## AlCl3 [C2/m], sheet, 1 layer
PBE+D3(BJ) results
CBM depth below vacuum: 2.38 eV

## CaMgSi, (010)-cut slab, roughly 9 Å in thickness, outermost Mg sites occupied by Na
GGA-PBEsol results
WF: 2.93 eV